Computed values

Cu₂CdSiS₃Se (Cm), Te-on-S substitution (site 1 of 2), 1 in 12 / MACE-MPA-0 (machine-learned potential) / substitution energy: 0.97 eV
Y₃GaO (Cmcm), Si-on-Ga substitution, 1 in 6 / PET-OMAD-S (machine-learned potential) / substitution energy: -0.39 eV
CoNiAs (F4̄3m), Pd-on-Co substitution, 1 in 8 / HSE06 / substitution energy: -0.49 eV
Ba5V5O14 (P-3m1), S substituting for V (site 2 of 3), 1 in 5 / PBEsol (remark: doubtful) / substitution energy: 5.53 eV